(021) BaAu2O4 surface (#65) by r2SCAN+rVV10 -> valence band maximum below the vacuum level 5.28 eV
Mo2CuAl5 (P-4m2) by DFT (r2SCAN) -> crystal density 5.63 g/cm³, E_compound − E_competing phases -18 meV per atom, atomisation energy per atom 4.50 eV per atom, DOS at EF 0.05 per eV per atom